Computed values

A (001) slab of MnS<sub>2</sub> (Pa-3) (10.9 Å thick) was studied in WC, where its magnetic moment equals 0.64 Bohr magnetons per atom. Mn<sub>2</sub>NbVO<sub>7</sub> (Cm) was studied in PBEsol0, where its largest on-site spin moment equals 4.013 μB. Within PBE, Ga<sub>5</sub>P<sub>2</sub>NAs<sub>2</sub> (Pm) is found to have a D<sub>calc</sub> of 4.780 g/cm³, an average nearest-neighbor distance ⟨d<sub>NN</sub>⟩ of 2.252 Å, an a of 6.632 Å, a b-axis length of 3.841 Å, a unit-cell parameter c of 15.81 Å and a ∠(a, c) of the conventional cell of 97.83 degrees. The neutral phosphorus self-interstitial in GaAl<sub>2</sub>PAs<sub>2</sub> (Pm) (24 atoms/cell) was studied in r²SCAN+D3(BJ) (remark: doubtful: the moment doesn't fit the electron count, so bands are partly filled on this k-mesh), where its net spin magnetization integrated over the cell equals 0.877 μB and its largest on-site spin moment equals 0.124 μB. Within r2SCAN, a (100) slab of HfSnO<sub>4</sub> (Cmmm) (13.6 Å thick) is found to have an electron affinity of 5.73 eV. In the lab, bulk InSn (phase not stated) shows a band gap of 0 eV (a metal, no gap). Within WC, a (110) slab of InSn (P4/mmm) (11.7 Å thick) is found to have a computed band gap E<sub>g</sub> of 0.00 eV. ordered Hf<sub>0.5</sub>Ti<sub>0.5</sub>Ge (Amm2) was studied in PET-OMat-S (machine-learned potential), where its volume equals 17.6 Å³ per atom. Cd<sub>2</sub>HgZn<sub>2</sub>S<sub>5</sub> (R3m) was studied in LDA, where its hole effective mass (harmonic mean over directions) equals 0.221 m_e.